Computed values

Compound  Symmetry  System  Functional  Formation energy [eV/atom]  experiment
Mo₄Ni₃Si₅  Amm2, No. 38  -  r2SCAN  -0.4  -
MgTe  Fm3̄m, No. 225  spin-unpolarized  r2SCAN  -1.0  MgTe (wurtzite, P63mc): formation enthalpy = -209.2 kJ/mol (298 K)
Cu₂Be₂O₅  P2₁, No. 4  -  r2SCAN  -1.6  -
Nb₂CoP  P2₁/m, No. 11  -  r2SCAN  -0.7  -
SrSnC  Cmcm  -  r2SCAN  -0.5  -
Li4OCl2  I4/mmm  -  r2SCAN  -2.0  -
Co₂Pd₅AlS₂  I4/mmm, No. 139  -  r2SCAN  -0.4  -
AlSCl7  Pc  -  r2SCAN+rVV10  -1.0  -
MgHgZn2Te4  I-42m  -  r2SCAN+rVV10  -0.5  -
VMn₄FeC₂  P1̄, No. 2  -  r2SCAN  0.0  -
Ca₂As₂O₇  Imma, No. 74  -  r2SCAN  -2.2  -
CuCl₂  I4₁/a, No. 88  -  r2SCAN  -0.7  CuCl2 (C2/m): formation enthalpy = -220.1 kJ/mol (298 K)
SrTiInSi₂  P2₁/m, No. 11  -  r2SCAN  -0.5  -
BiIn₂Se₅  C2/m, No. 12  spin-unpolarized  r2SCAN+rVV10  -0.5  -
Gd₂IrO₅  P4/ncc, No. 130  -  r2SCAN  -2.7  -
Ba3Mn2As2Te2  I4/mmm  -  HSE06  -1.4  -